Relaxed structures from a DFT study of SiH2I adsorbed on Si-terminated NiSi2(111) precovered with 7.8 Cl per nm²

They can include metastable forms and reference structures, such as a clean host or a free molecule. Learned potentials proposed many of the starting structures, and made any amorphous part.

A slab (Cl9H2INi36Si73), relaxed in rev-vdW-DF2 with the first 54 atoms held:
121
Lattice="11.5344 0 0 -5.7672 9.9891 0 0 0 27.5" pbc="T T F"
Si 0 2.22 6
Si 3.845 2.22 6
Si 7.69 2.22 6
Si -1.922 5.55 6
Si 1.922 5.55 6
Si 5.767 5.55 6
Si -3.845 8.879 6
Si 0 8.879 6
Si 3.845 8.879 6
Ni 1.922 1.11 6.785
Ni 5.767 1.11 6.785
Ni 9.612 1.11 6.785
Ni 0 4.44 6.785
Ni 3.845 4.44 6.785
Ni 7.69 4.44 6.785
Ni -1.922 7.769 6.785
Ni 1.922 7.769 6.785
Ni 5.767 7.769 6.785
Si 0 0 7.57
Si 3.845 0 7.57
Si 7.69 0 7.57
Si -1.922 3.33 7.57
Si 1.922 3.33 7.57
Si 5.767 3.33 7.57
Si -3.845 6.659 7.57
Si 0 6.659 7.57
Si 3.845 6.659 7.57
Si 1.922 1.11 9.139
Si 5.767 1.11 9.139
Si 9.612 1.11 9.139
Si 0 4.44 9.139
Si 3.845 4.44 9.139
Si 7.69 4.44 9.139
Si -1.922 7.769 9.139
Si 1.922 7.769 9.139
Si 5.767 7.769 9.139
Ni 0 0 9.924
Ni 3.845 0 9.924
Ni 7.69 0 9.924
Ni -1.922 3.33 9.924
Ni 1.922 3.33 9.924
Ni 5.767 3.33 9.924
Ni -3.845 6.659 9.924
Ni 0 6.659 9.924
Ni 3.845 6.659 9.924
Si 0 2.22 10.709
Si 3.845 2.22 10.709
Si 7.69 2.22 10.709
Si -1.922 5.55 10.709
Si 1.922 5.55 10.709
Si 5.767 5.55 10.709
Si -3.845 8.879 10.709
Si 0 8.879 10.709
Si 3.845 8.879 10.709
Si -1.891 3.322 12.293
Si 1.951 3.319 12.279
Si 5.786 3.314 12.295
Si -3.82 6.644 12.315
Si 0.036 6.648 12.301
Si 3.865 6.638 12.298
Si -5.735 9.98 12.292
Si -1.889 9.982 12.298
Si 1.948 9.978 12.299
Ni 0.032 2.209 12.998
Ni 3.862 2.212 13.033
Ni 7.716 2.207 13.029
Ni -1.873 5.536 13.043
Ni 1.953 5.521 13.043
Ni -3.81 8.883 13.037
Ni 0.037 8.871 13.039
Ni 3.87 8.865 13.031
Ni 5.769 5.52 13.063
Si 5.778 1.112 13.825
Si 9.649 1.105 13.828
Si 7.728 4.426 13.794
Si 1.952 7.735 13.82
Si -1.887 7.763 13.814
Si 5.799 7.763 13.784
Si 1.952 1.114 13.887
Si 0.045 4.416 13.892
Si 3.855 4.409 13.929
Si 0.049 2.204 15.372
Si 3.863 2.219 15.49
Si 7.767 2.206 15.484
Si -1.818 5.53 15.521
Si 1.978 5.494 15.503
Si 5.849 5.543 15.531
Si -3.773 8.905 15.512
Si 0.071 8.877 15.521
Si 3.906 8.888 15.488
Ni 7.789 4.436 16.027
Ni 5.849 7.777 16.015
Ni 5.825 1.109 16.06
Ni 9.69 1.115 16.09
Ni -1.852 7.769 16.053
Ni 1.988 7.751 16.056
Ni 1.923 1.134 16.175
Ni 0.07 4.356 16.184
Ni 3.97 4.451 16.212
Si 5.944 3.295 16.943
Si -3.764 6.661 16.911
Si 3.94 6.742 16.924
Si 3.899 0.01 16.972
Si -1.879 3.31 17.003
Si 0.068 6.64 16.956
Si -5.728 9.969 16.965
Si 1.989 9.987 16.963
Si 1.235 2.893 17.673
Cl 3.061 3.905 18.263
Cl 6.07 3.286 19.014
Cl -3.798 6.658 18.98
Cl 0.048 6.731 19.02
Cl 3.969 6.843 18.995
Cl 5.808 9.628 19.023
Cl -1.77 9.961 19.044
Cl 1.99 9.973 19.035
Cl 9.419 3.525 19.061
Si 0.905 2.413 20.055
H 2.018 1.472 20.353
H -0.405 1.921 20.531
I 1.393 4.391 21.466

A slab (Cl9H2INi36Si73), relaxed in rev-vdW-DF2 with the first 54 atoms held:
121
Lattice="11.5344 0 0 -5.7672 9.9891 0 0 0 27.5" pbc="T T F"
Si 0 2.22 6
Si 3.845 2.22 6
Si 7.69 2.22 6
Si -1.922 5.55 6
Si 1.922 5.55 6
Si 5.767 5.55 6
Si -3.845 8.879 6
Si 0 8.879 6
Si 3.845 8.879 6
Ni 1.922 1.11 6.785
Ni 5.767 1.11 6.785
Ni 9.612 1.11 6.785
Ni 0 4.44 6.785
Ni 3.845 4.44 6.785
Ni 7.69 4.44 6.785
Ni -1.922 7.769 6.785
Ni 1.922 7.769 6.785
Ni 5.767 7.769 6.785
Si 0 0 7.57
Si 3.845 0 7.57
Si 7.69 0 7.57
Si -1.922 3.33 7.57
Si 1.922 3.33 7.57
Si 5.767 3.33 7.57
Si -3.845 6.659 7.57
Si 0 6.659 7.57
Si 3.845 6.659 7.57
Si 1.922 1.11 9.139
Si 5.767 1.11 9.139
Si 9.612 1.11 9.139
Si 0 4.44 9.139
Si 3.845 4.44 9.139
Si 7.69 4.44 9.139
Si -1.922 7.769 9.139
Si 1.922 7.769 9.139
Si 5.767 7.769 9.139
Ni 0 0 9.924
Ni 3.845 0 9.924
Ni 7.69 0 9.924
Ni -1.922 3.33 9.924
Ni 1.922 3.33 9.924
Ni 5.767 3.33 9.924
Ni -3.845 6.659 9.924
Ni 0 6.659 9.924
Ni 3.845 6.659 9.924
Si 0 2.22 10.709
Si 3.845 2.22 10.709
Si 7.69 2.22 10.709
Si -1.922 5.55 10.709
Si 1.922 5.55 10.709
Si 5.767 5.55 10.709
Si -3.845 8.879 10.709
Si 0 8.879 10.709
Si 3.845 8.879 10.709
Si -1.902 3.31 12.291
Si 1.952 3.334 12.293
Si 5.789 3.311 12.279
Si -3.826 6.628 12.295
Si 0.035 6.647 12.314
Si 3.883 6.647 12.295
Si -5.74 9.973 12.297
Si -1.886 9.975 12.291
Si 1.964 9.976 12.299
Ni 0.026 2.206 13.027
Ni 3.864 2.206 12.989
Ni 7.707 2.209 13.03
Ni 5.792 5.512 13.049
Ni -3.818 8.851 13.025
Ni 0.047 8.883 13.047
Ni -1.913 5.517 13.057
Ni 1.978 5.55 13.061
Ni 3.889 8.862 13.051
Si 1.954 1.093 13.803
Si 9.622 1.108 13.821
Si 0.046 4.425 13.79
Si 5.799 7.727 13.82
Si -1.882 7.76 13.759
Si 5.792 1.12 13.874
Si 3.882 4.408 13.893
Si 7.707 4.406 13.905
Si 1.969 7.77 13.857
Si 3.86 2.181 15.361
Si 0.085 2.207 15.477
Si 7.723 2.222 15.477
Si -1.809 5.547 15.511
Si 5.818 5.462 15.489
Si 2.061 5.555 15.542
Si -3.766 8.861 15.467
Si 0.11 8.927 15.524
Si 3.95 8.86 15.527
Ni 0.128 4.443 16.023
Ni -1.795 7.79 15.983
Ni 1.984 1.071 16.059
Ni 9.68 1.104 16.056
Ni 5.858 7.71 16.064
Ni 2.028 7.791 16.123
Ni 5.773 1.164 16.156
Ni 3.914 4.33 16.194
Ni 7.841 4.456 16.176
Si -1.729 3.294 16.931
Si -3.697 6.735 16.864
Si 0.095 6.663 16.9
Si -5.697 9.966 16.946
Si 7.743 0.065 16.987
Si 1.956 3.261 16.98
Si 3.973 6.615 17.002
Si -1.874 9.971 16.955
Si 5.215 2.951 17.579
Cl 6.958 4.022 18.238
Cl -3.533 6.856 18.918
Cl 1.563 3.157 19.012
Cl -1.66 3.291 19.006
Cl -0.025 6.645 18.973
Cl -1.917 9.637 18.993
Cl 5.736 9.827 19.018
Cl 7.652 0.291 19.056
Si 3.543 6.654 19.365
H 2.56 5.556 19.531
Cl 4.646 2.645 19.559
H 2.977 7.992 19.661
I 5.256 6.247 21.077

A slab (Cl9H2INi36Si73), relaxed in rev-vdW-DF2 with the first 54 atoms held:
121
Lattice="11.5344 0 0 -5.7672 9.9891 0 0 0 27.5" pbc="T T F"
Si 0 2.22 6
Si 3.845 2.22 6
Si 7.69 2.22 6
Si -1.922 5.55 6
Si 1.922 5.55 6
Si 5.767 5.55 6
Si -3.845 8.879 6
Si 0 8.879 6
Si 3.845 8.879 6
Ni 1.922 1.11 6.785
Ni 5.767 1.11 6.785
Ni 9.612 1.11 6.785
Ni 0 4.44 6.785
Ni 3.845 4.44 6.785
Ni 7.69 4.44 6.785
Ni -1.922 7.769 6.785
Ni 1.922 7.769 6.785
Ni 5.767 7.769 6.785
Si 0 0 7.57
Si 3.845 0 7.57
Si 7.69 0 7.57
Si -1.922 3.33 7.57
Si 1.922 3.33 7.57
Si 5.767 3.33 7.57
Si -3.845 6.659 7.57
Si 0 6.659 7.57
Si 3.845 6.659 7.57
Si 1.922 1.11 9.139
Si 5.767 1.11 9.139
Si 9.612 1.11 9.139
Si 0 4.44 9.139
Si 3.845 4.44 9.139
Si 7.69 4.44 9.139
Si -1.922 7.769 9.139
Si 1.922 7.769 9.139
Si 5.767 7.769 9.139
Ni 0 0 9.924
Ni 3.845 0 9.924
Ni 7.69 0 9.924
Ni -1.922 3.33 9.924
Ni 1.922 3.33 9.924
Ni 5.767 3.33 9.924
Ni -3.845 6.659 9.924
Ni 0 6.659 9.924
Ni 3.845 6.659 9.924
Si 0 2.22 10.709
Si 3.845 2.22 10.709
Si 7.69 2.22 10.709
Si -1.922 5.55 10.709
Si 1.922 5.55 10.709
Si 5.767 5.55 10.709
Si -3.845 8.879 10.709
Si 0 8.879 10.709
Si 3.845 8.879 10.709
Si -1.881 3.317 12.299
Si 1.949 3.314 12.297
Si 5.803 3.315 12.291
Si -3.823 6.641 12.279
Si 0.02 6.64 12.291
Si 3.874 6.663 12.292
Si -5.73 9.977 12.295
Si -1.904 9.958 12.295
Si 1.957 9.977 12.314
Ni 3.871 2.192 13.025
Ni 7.736 2.224 13.047
Ni -1.906 5.539 13.03
Ni 1.948 5.536 13.027
Ni 5.786 5.536 12.989
Ni 0.043 2.203 13.051
Ni -3.82 8.843 13.05
Ni 0.009 8.847 13.056
Ni 3.899 8.88 13.06
Si 1.954 1.068 13.819
Si 5.807 1.101 13.759
Si 0.01 4.438 13.822
Si 3.876 4.423 13.803
Si 1.968 7.755 13.79
Si 9.658 1.111 13.858
Si 7.714 4.449 13.874
Si -1.905 7.736 13.905
Si 5.804 7.737 13.893
Si 5.782 5.51 15.361
Si 0.104 2.2 15.526
Si 3.924 2.202 15.467
Si 7.8 2.268 15.524
Si 2.007 5.537 15.476
Si -1.89 5.553 15.478
Si -3.795 8.792 15.491
Si 0.114 8.877 15.51
Si 3.983 8.884 15.542
Ni 5.895 1.131 15.983
Ni 2.051 7.772 16.023
Ni 2.013 1.052 16.063
Ni 9.718 1.131 16.123
Ni 0.068 4.434 16.057
Ni 3.906 4.401 16.059
Ni 7.695 4.494 16.155
Ni 5.836 7.659 16.194
Ni -1.771 7.787 16.176
Si 7.784 0.003 16.9
Si 3.993 0.076 16.862
Si 1.992 3.307 16.946
Si 0.193 6.624 16.931
Si 5.816 3.313 16.955
Si -1.87 3.394 16.988
Si 3.877 6.59 16.98
Si -5.64 9.945 17.002
Si 7.138 6.281 17.579
Cl -2.655 7.354 18.24
Cl 4.156 0.199 18.916
Cl 5.772 2.978 18.993
Cl 1.892 3.166 19.018
Cl 3.485 6.485 19.012
Cl 0.261 6.62 19.006
Cl 1.892 9.973 18.973
Cl -1.962 3.617 19.056
Si 5.464 9.98 19.364
H 4.481 8.881 19.526
Cl 6.568 5.976 19.559
H 10.654 1.324 19.659
I -4.356 9.579 21.075

A slab (Cl9H2INi36Si73), relaxed in rev-vdW-DF2 with the first 54 atoms held:
121
Lattice="11.5344 0 0 -5.7672 9.9891 0 0 0 27.5" pbc="T T F"
Si 0 2.22 6
Si 3.845 2.22 6
Si 7.69 2.22 6
Si -1.922 5.55 6
Si 1.922 5.55 6
Si 5.767 5.55 6
Si -3.845 8.879 6
Si 0 8.879 6
Si 3.845 8.879 6
Ni 1.922 1.11 6.785
Ni 5.767 1.11 6.785
Ni 9.612 1.11 6.785
Ni 0 4.44 6.785
Ni 3.845 4.44 6.785
Ni 7.69 4.44 6.785
Ni -1.922 7.769 6.785
Ni 1.922 7.769 6.785
Ni 5.767 7.769 6.785
Si 0 0 7.57
Si 3.845 0 7.57
Si 7.69 0 7.57
Si -1.922 3.33 7.57
Si 1.922 3.33 7.57
Si 5.767 3.33 7.57
Si -3.845 6.659 7.57
Si 0 6.659 7.57
Si 3.845 6.659 7.57
Si 1.922 1.11 9.139
Si 5.767 1.11 9.139
Si 9.612 1.11 9.139
Si 0 4.44 9.139
Si 3.845 4.44 9.139
Si 7.69 4.44 9.139
Si -1.922 7.769 9.139
Si 1.922 7.769 9.139
Si 5.767 7.769 9.139
Ni 0 0 9.924
Ni 3.845 0 9.924
Ni 7.69 0 9.924
Ni -1.922 3.33 9.924
Ni 1.922 3.33 9.924
Ni 5.767 3.33 9.924
Ni -3.845 6.659 9.924
Ni 0 6.659 9.924
Ni 3.845 6.659 9.924
Si 0 2.22 10.709
Si 3.845 2.22 10.709
Si 7.69 2.22 10.709
Si -1.922 5.55 10.709
Si 1.922 5.55 10.709
Si 5.767 5.55 10.709
Si -3.845 8.879 10.709
Si 0 8.879 10.709
Si 3.845 8.879 10.709
Si -1.88 3.305 12.294
Si 1.952 3.318 12.278
Si 5.795 3.317 12.289
Si -3.814 6.637 12.312
Si 0.041 6.635 12.298
Si 3.865 6.643 12.296
Si -5.742 9.972 12.296
Si -1.894 9.971 12.289
Si 1.959 9.964 12.3
Ni 0.05 2.203 13.03
Ni 3.875 2.204 12.986
Ni 7.728 2.194 13.024
Ni 5.776 5.533 13.049
Ni -3.822 8.873 13.037
Ni 0.043 8.854 13.034
Ni -1.861 5.511 13.061
Ni 1.956 5.521 13.061
Ni 3.874 8.856 13.053
Si 5.791 1.095 13.807
Si 9.668 1.101 13.825
Si 7.713 4.417 13.771
Si -1.893 7.756 13.767
Si 5.793 7.756 13.838
Si 1.96 1.104 13.88
Si 0.06 4.4 13.92
Si 3.861 4.407 13.891
Si 1.96 7.732 13.853
Si 3.903 2.179 15.352
Si 0.077 2.21 15.473
Si 7.716 2.188 15.472
Si -1.914 5.534 15.512
Si 1.974 5.493 15.522
Si 5.741 5.509 15.516
Si 3.888 8.85 15.537
Si -3.819 8.889 15.503
Si 0.049 8.875 15.486
Ni 7.684 4.422 15.998
Ni -1.896 7.773 15.992
Ni 5.792 1.098 16.063
Ni 9.665 1.091 16.062
Ni 1.972 7.745 16.107
Ni 5.803 7.743 16.095
Ni 2.013 1.121 16.166
Ni 3.858 4.33 16.186
Ni -0.037 4.446 16.193
Si 9.521 3.283 16.928
Si -3.804 6.637 16.874
Si -0.006 6.731 16.906
Si 0.056 0.008 16.984
Si 7.717 0.016 16.959
Si 5.824 3.29 16.972
Si 3.911 6.611 17.025
Si -1.86 9.955 16.968
Si 2.573 2.914 17.574
Cl 0.777 3.884 18.255
Cl -3.621 6.61 18.926
Cl 7.618 0.204 19.024
Cl 9.384 3.284 19
Cl 6.125 3.542 19.003
Cl -0.066 6.824 18.984
Cl -1.816 9.565 18.997
Cl 5.751 9.965 19.063
Si 3.445 6.628 19.393
Cl 3.158 2.564 19.545
H 2.589 5.432 19.59
H 2.724 7.894 19.648
I 5.147 6.514 21.161

A slab (Cl9Ni36Si72), relaxed in rev-vdW-DF2 with the first 54 atoms held:
117
Lattice="11.5344 0 0 -5.7672 9.9891 0 0 0 27.5" pbc="T T F"
Si 0 2.22 6
Si 3.845 2.22 6
Si 7.69 2.22 6
Si -1.922 5.55 6
Si 1.922 5.55 6
Si 5.767 5.55 6
Si -3.845 8.879 6
Si 0 8.879 6
Si 3.845 8.879 6
Ni 1.922 1.11 6.785
Ni 5.767 1.11 6.785
Ni 9.612 1.11 6.785
Ni 0 4.44 6.785
Ni 3.845 4.44 6.785
Ni 7.69 4.44 6.785
Ni -1.922 7.769 6.785
Ni 1.922 7.769 6.785
Ni 5.767 7.769 6.785
Si 0 0 7.57
Si 3.845 0 7.57
Si 7.69 0 7.57
Si -1.922 3.33 7.57
Si 1.922 3.33 7.57
Si 5.767 3.33 7.57
Si -3.845 6.659 7.57
Si 0 6.659 7.57
Si 3.845 6.659 7.57
Si 1.922 1.11 9.139
Si 5.767 1.11 9.139
Si 9.612 1.11 9.139
Si 0 4.44 9.139
Si 3.845 4.44 9.139
Si 7.69 4.44 9.139
Si -1.922 7.769 9.139
Si 1.922 7.769 9.139
Si 5.767 7.769 9.139
Ni 0 0 9.924
Ni 3.845 0 9.924
Ni 7.69 0 9.924
Ni -1.922 3.33 9.924
Ni 1.922 3.33 9.924
Ni 5.767 3.33 9.924
Ni -3.845 6.659 9.924
Ni 0 6.659 9.924
Ni 3.845 6.659 9.924
Si 0 2.22 10.709
Si 3.845 2.22 10.709
Si 7.69 2.22 10.709
Si -1.922 5.55 10.709
Si 1.922 5.55 10.709
Si 5.767 5.55 10.709
Si -3.845 8.879 10.709
Si 0 8.879 10.709
Si 3.845 8.879 10.709
Si -1.894 3.316 12.303
Si 1.951 3.316 12.303
Si 5.795 3.316 12.303
Si -3.817 6.646 12.302
Si 0.028 6.646 12.303
Si 3.873 6.645 12.303
Si -5.739 9.975 12.303
Si -1.895 9.976 12.303
Si 1.95 9.975 12.303
Ni 0.029 2.205 13.028
Ni 3.874 2.206 13.029
Ni 7.719 2.206 13.028
Ni -1.894 5.535 13.028
Ni 1.952 5.535 13.028
Ni 5.797 5.536 13.028
Ni -3.816 8.865 13.028
Ni 0.029 8.865 13.028
Ni 3.874 8.865 13.028
Si 1.951 1.096 13.823
Si 5.796 1.096 13.824
Si 9.641 1.096 13.823
Si 0.028 4.426 13.823
Si 3.873 4.426 13.825
Si 7.718 4.426 13.824
Si -1.894 7.755 13.823
Si 1.951 7.755 13.824
Si 5.796 7.756 13.824
Si 0.053 2.196 15.513
Si 3.897 2.195 15.514
Si 7.742 2.196 15.513
Si -1.871 5.526 15.513
Si 1.974 5.526 15.514
Si 5.818 5.524 15.514
Si -3.792 8.854 15.513
Si 0.053 8.855 15.513
Si 3.898 8.855 15.513
Ni 1.976 1.084 16.068
Ni 5.821 1.085 16.069
Ni 9.666 1.085 16.069
Ni 0.053 4.415 16.068
Ni 3.897 4.414 16.071
Ni 7.743 4.415 16.07
Ni -1.868 7.744 16.069
Ni 1.976 7.745 16.07
Ni 5.821 7.744 16.07
Si -1.869 3.305 16.97
Si 1.974 3.304 16.97
Si 5.821 3.304 16.971
Si -3.792 6.634 16.971
Si 0.053 6.634 16.971
Si 3.898 6.635 16.971
Si -5.714 9.964 16.97
Si -1.87 9.964 16.971
Si 1.975 9.964 16.972
Cl -1.875 3.303 19.04
Cl 1.958 3.297 19.04
Cl 5.816 3.303 19.041
Cl -3.796 6.634 19.041
Cl 0.049 6.633 19.041
Cl 3.893 6.635 19.041
Cl -5.72 9.963 19.04
Cl -1.874 9.963 19.041
Cl 1.97 9.963 19.041
